r²SCAN gives In2O(PO4) [P-1] a theoretical density of 5.63 g/cm^3, an E_hull (compound itself excluded from the hull) of -16 meV/atom and a cohesive energy of the solid of 4.88 eV/atom.